Formula  Space group  Case  Functional  Mean density of states in a window of roughly ±0.4 eV centred on E_F [states/eV per atom]
AlGa5P3Sb3  R3  in the Ga5AlAs3Sb3 lattice  PBE  0.074